Task: estimate the DFT (r2SCAN) result for an O atom (bonded to 2 In and 2 Ga; 3.67 Å from the defect) at an O vacancy (charge 0; the missing O was bonded to 2 In and 2 Ga; nearest metals Ga at 1.3 Å, In at 1.9 Å, In at 2.2 Å, Ga at 2.6 Å and Ga at 3.6 Å) in amorphous oxide of In and Ga in the atomic ratio 1:1 (remark: not checked against measurements; a learned potential made the glass; with the core hole its sign may differ).
Answer: initial-state O 1s binding-energy shift (relative to its element's mean in the defect-free film) -0.16 eV and initial-state O 1s binding-energy shift (relative to the same atom without the defect) -0.07 eV

Task: estimate the DFT (r2SCAN) result for an O atom (of a hydroxyl; neighbours In at 2.14 Å (which has 5 O), In at 2.25 Å (5 O); H at 0.979 Å; 0.98 Å from the defect) at interstitial H (charge +1; as a hydroxyl; nearest metals In at 2.6 Å, In at 2.6 Å, In at 2.6 Å, Zn at 2.7 Å and Zn at 3.0 Å) in amorphous InGaZnO4 (cooled at 3 K/ps) (remark: not checked against measurements; a learned potential made the glass; without the cell's charged background, about 0.2 eV higher per unit of positive charge; with the core hole its sign may differ).
Answer: initial-state O 1s binding-energy shift (relative to its element's mean in the defect-free film) 0.41 eV and initial-state O 1s binding-energy shift (relative to the same atom without the defect) 0.81 eV

Q: What does DFT (r2SCAN) give for an O atom (bonded to 3 In; 2.87 Å from the defect) at an O vacancy (charge 0; the missing O was bonded to 3 In; nearest metals In at 1.8 Å, In at 1.9 Å, In at 2.2 Å, Zn at 3.4 Å and Zn at 3.5 Å) in amorphous In-Zn oxide (In:Zn = 5:1) (remark: not checked against measurements; a learned potential made the glass; it may ionize in a larger cell; includes a lasting rearrangement of the glass; with the core hole its sign may differ)?
A: The initial-state O 1s binding-energy shift (relative to its element's mean in the defect-free film) is 0.24 eV and the initial-state O 1s binding-energy shift (relative to the same atom without the defect) is 0.00 eV.

Q: What does DFT (r2SCAN) give for an O atom (bonded to 1 In and 3 Ga; to 3 Ga without the defect; 2.43 Å from the defect) at interstitial H (charge -1; as H on metal; nearest metals Ga at 1.7 Å, In at 2.1 Å, Ga at 2.5 Å, Ga at 3.1 Å and Ga at 3.4 Å) in amorphous oxide of In and Ga in the atomic ratio 1:2 (remark: not checked against measurements; a learned potential made the glass; usually not the lowest form at this charge; without the cell's charged background, about 0.2 eV higher per unit of positive charge; with the core hole its sign may differ)?
A: The initial-state O 1s binding-energy shift (relative to its element's mean in the defect-free film) is 0.45 eV and the initial-state O 1s binding-energy shift (relative to the same atom without the defect) is -0.31 eV.

Task: estimate the DFT (r2SCAN) result for an O atom (bonded to 2 In and 2 Zn; 2.71 Å from the defect) at an O vacancy holding two H (charge +2; as one H on metal and a hydroxyl; the missing O was bonded to 2 In, 1 Ga and 1 Zn; nearest metals In at 2.2 Å, Zn at 2.2 Å, In at 2.3 Å, Ga at 2.3 Å and In at 3.4 Å) in amorphous mixed oxide of indium, gallium and zinc in the atomic proportions 5:1:3 (remark: not checked against measurements; a learned potential made the glass; without the cell's charged background, about 0.2 eV higher per unit of positive charge; with the core hole its sign may differ).
Answer: initial-state O 1s binding-energy shift (relative to its element's mean in the defect-free film) 0.07 eV and initial-state O 1s binding-energy shift (relative to the same atom without the defect) 0.50 eV

Task: estimate the DFT (r2SCAN) result for an O atom (bonded to 3 Ga; 3.36 Å from the defect) at interstitial H (charge +1; as a hydroxyl; nearest metals Ga at 2.3 Å, Ga at 2.5 Å, Ga at 2.5 Å, Ga at 2.9 Å and Zn at 3.0 Å) in amorphous In-Ga-Zn oxide (In:Ga:Zn = 2:3:1) (remark: not checked against measurements; a learned potential made the glass; includes a lasting rearrangement of the glass; without the cell's charged background, about 0.2 eV higher per unit of positive charge; with the core hole its sign may differ).
Answer: initial-state O 1s binding-energy shift (relative to its element's mean in the defect-free film) -0.19 eV and initial-state O 1s binding-energy shift (relative to the same atom without the defect) 0.01 eV

Q: What does DFT (r2SCAN) give for an O atom (neighbours Ga at 1.86 Å (which has 4 O), Ga at 1.87 Å (4 O), In at 2.10 Å (4 O); 2.46 Å from the defect) at interstitial H (charge -1; as H on metal; nearest metals Ga at 1.8 Å, In at 1.9 Å, Ga at 2.8 Å, Ga at 3.0 Å and Zn at 3.2 Å) in amorphous mixed oxide of indium, gallium and zinc in the atomic proportions 1:4:1 (remark: not checked against measurements; a learned potential made the glass; usually not the lowest form at this charge; without the cell's charged background, about 0.2 eV higher per unit of positive charge; with the core hole its sign may differ)?
A: The initial-state O 1s binding-energy shift (relative to its element's mean in the defect-free film) is -0.53 eV and the initial-state O 1s binding-energy shift (relative to the same atom without the defect) is -0.62 eV.

Q: What does DFT (r2SCAN) give for an O atom (bonded to 2 In and 2 Ga; to 2 In and 1 Ga without the defect; 2.80 Å from the defect) at an O vacancy holding two H (charge 0; as two H on metals; the missing O was bonded to 2 Ga and 1 Zn; nearest metals Ga at 1.7 Å, Zn at 2.6 Å, Ga at 2.6 Å, Ga at 3.1 Å and Ga at 3.1 Å) in amorphous mixed oxide of indium, gallium and zinc in the atomic proportions 1:2:1 (remark: not checked against measurements; a learned potential made the glass; includes a lasting rearrangement of the glass; with the core hole its sign may differ)?
A: The initial-state O 1s binding-energy shift (relative to its element's mean in the defect-free film) is 0.55 eV and the initial-state O 1s binding-energy shift (relative to the same atom without the defect) is 1.03 eV.

Task: estimate the DFT (r2SCAN) result for an O atom (bonded to 2 Ga and 1 Zn; 3.50 Å from the defect) at an O vacancy holding one H (charge +1; as H on metal; the missing O was bonded to 2 Ga and 2 Zn; nearest metals Ga at 1.7 Å, Ga at 2.2 Å, Zn at 2.5 Å, Zn at 2.5 Å and Zn at 2.9 Å) in amorphous Ga-Zn oxide (Ga:Zn = 2:1) (remark: not checked against measurements; a learned potential made the glass; without the cell's charged background, about 0.2 eV higher per unit of positive charge; with the core hole its sign may differ).
Answer: initial-state O 1s binding-energy shift (relative to its element's mean in the defect-free film) -0.26 eV and initial-state O 1s binding-energy shift (relative to the same atom without the defect) 0.14 eV

Task: estimate the DFT (r2SCAN) result for an O atom (bonded to 2 In and 1 Ga; 3.11 Å from the defect) at an O vacancy holding one H (charge -1; as H on metal; the missing O was bonded to 2 In and 1 Ga; nearest metals Ga at 1.7 Å, In at 1.8 Å, In at 2.2 Å, Ga at 3.1 Å and Ga at 3.4 Å) in amorphous In-Ga-Zn oxide (In:Ga:Zn = 3:2:1) (remark: not checked against measurements; a learned potential made the glass; it may ionize in a larger cell; metals trap two of the electrons, and in HSE06 such forms are almost never as stable as charge +1; without the cell's charged background, about 0.2 eV higher per unit of positive charge; with the core hole its sign may differ).
Answer: initial-state O 1s binding-energy shift (relative to its element's mean in the defect-free film) 0.06 eV and initial-state O 1s binding-energy shift (relative to the same atom without the defect) 0.09 eV

Q: What does DFT (r2SCAN) give for an O atom (bonded to 3 In and 1 Ga; 3.81 Å from the defect) at an O vacancy (charge 0; the missing O was bonded to 1 In and 2 Ga; nearest metals In at 1.6 Å, Ga at 1.7 Å, Ga at 2.2 Å, Zn at 3.4 Å and Zn at 3.5 Å) in amorphous In-Ga-Zn oxide (In:Ga:Zn = 2:1:1) (remark: not checked against measurements; a learned potential made the glass; with the core hole its sign may differ)?
A: The initial-state O 1s binding-energy shift (relative to its element's mean in the defect-free film) is 0.02 eV and the initial-state O 1s binding-energy shift (relative to the same atom without the defect) is -0.10 eV.

Q: What does DFT (r2SCAN) give for an O atom (neighbours In at 2.02 Å (which has 4 O), In at 2.10 Å (5 O), In at 2.12 Å (6 O); 3.16 Å from the defect) at an O vacancy (charge +2; the missing O was bonded to 2 In and 1 Ga; nearest metals Ga at 2.1 Å, In at 2.5 Å, In at 2.7 Å, In at 3.1 Å and In at 3.2 Å) in amorphous oxide of In and Ga in the atomic ratio 3:1 (remark: not checked against measurements; a learned potential made the glass; without the cell's charged background, about 0.2 eV higher per unit of positive charge; with the core hole its sign may differ)?
A: The initial-state O 1s binding-energy shift (relative to its element's mean in the defect-free film) is -0.32 eV and the initial-state O 1s binding-energy shift (relative to the same atom without the defect) is -0.73 eV.